DFT results

Formula & System & Functional & Remark & Change in forward barrier height due to zero-point energy, for hydrogen [eV] & ZPE correction to the forward barrier (D) [eV] & Zero-point shift of the backward barrier, protium [eV] & ZPE(transition state) − ZPE(final state) for deuterium [eV] & ZPE correction to ΔE_rxn with ordinary hydrogen (protium) [eV] & ZPE correction to ΔE_rxn with D in place of H [eV] \\
\hline
germanium dangling bond back-bonded to three germanium atoms near the interface of Al2O3 with Ge(001) & 0.6 Å into the Ge from interface 2, the lower (001) face of Ge against Al2O3, total charge 0, reaction: Ge• + H2 → Ge-H + H & DFT (r2SCAN) & one path at one site in one model; the released atom ends up bonded, not free; an end point may not be fully relaxed; only H's modes are counted; not checked against measurements & -0.168 & -0.119 & -0.184 & -0.130 & 0.016 & 0.011 \\
model 2 of the a-SiO2/a-InGaZnO4 interface with a nearby oxygen vacancy & 5.3 Å into the amorphous SiO2 from interface 2, total charge +1, reaction: among the atoms of Si-H-Si, a step that breaks O-Si and Si-H and forms Si-Si and O-H & DFT (r2SCAN) & one path at one site in one model; a more direct path may be much lower; an end point may not be fully relaxed; may include a change elsewhere in the stack; more than one step, with one saddle converged; the path dips below its start; the products have a lower arrangement; only H's modes are counted; not checked against measurements & -0.084 & -0.060 & -0.135 & -0.095 & 0.050 & 0.036 \\
an As dangling bond (backed by two Ga) near the interface of Al2O3 on As-terminated GaAs(001) & 0.7 Å into the GaAs from interface 1, the upper As-terminated (001) face of GaAs against Al2O3, total charge 0, reaction: among the atoms of As• + HF, a step that breaks As-As, O-Al and F-H and forms As-H, As-As and Al-F & DFT (r2SCAN) & one path at one site in one model; a more direct path may be much lower; may include a change elsewhere in the stack; the start was held apart, and is no minimum; only H's modes are counted; not checked against measurements & -0.012 & -0.009 & 0.019 & 0.014 & -0.031 & -0.022 \\
S vacancy near the interface of amorphous SiO2 on monolayer MoS2 & 1.5 Å into the monolayer MoS2 from interface 1, total charge +2, reaction: H in the S vacancy + H on a nearby anion → the vacancy + H2 & r2SCAN+rVV10 & one path at one site in one model; the H2 is bound to the site; only H's modes are counted; not checked against measurements & -0.067 & -0.047 & -0.100 & -0.071 & 0.033 & 0.023 \\
V_O near the a-Al2O3/a-InGa3Zn2O8 interface & 6.7 Å into the amorphous InGa3Zn2O8 from interface 2, total charge +2, reaction: H in the O vacancy + H on a nearby anion → the vacancy + H2 & DFT (r2SCAN) & one path at one site in one model; the reactants have a lower arrangement; only H's modes are counted; not checked against measurements & -0.150 & -0.106 & -0.018 & -0.013 & -0.132 & -0.093 \\
a regular Si-O bond near the interface of SiO2 on Si0.5Ge0.5(001) strained to Si & 0.6 Å into the Si0.5Ge0.5 from interface 1, total charge 0, reaction: Si-O + H2 → Si-H + H-O & DFT (r2SCAN) & one path at one site in one model; the reactants have a lower arrangement; only H's modes are counted; not checked against measurements & -0.009 & -0.006 & -0.144 & -0.102 & 0.135 & 0.095 \\
silicon dangling bond back-bonded to three oxygen atoms near the interface of SiO2 with Si0.75Ge0.25(110) coherently strained to Si & 4.3 Å into the amorphous SiO2 from interface 2, total charge 0, reaction: Si• + H2O → Si-OH + H & DFT (r2SCAN) & one path at one site in one model; an end point may not be fully relaxed; only H's modes are counted, with one too many at the saddle; not checked against measurements & 0.005 & 0.004 & 0.259 & 0.183 & -0.254 & -0.180 \\
a Si dangling bond (backed by two Si and one O) near the interface of Hf0.5Zr0.5O2/SiO2 on Si(001) & 0.6 Å into the Si from interface 1, the upper (001) face of Si against SiO2, total charge 0, reaction: Si• + H2 → Si-H + H & DFT (r2SCAN) & one path at one site in one model; the released atom ends up bonded, not free; only H's modes are counted; the same calculation in HSE06 missed its lab check & -0.108 & -0.077 & -0.147 & -0.104 & 0.039 & 0.027 \\